We ran r2SCAN on Sr2RhCdN (space group P4/mmm) (+2% uniaxial strain along [001]) and found that its calculated E_gap is 0.00 eV.
When GeInMg₂Sr (space group I4mm, #107) (pressurized to 1.5 GPa) is calculated with PBEsol, the calculated E_gap is 0.00 eV.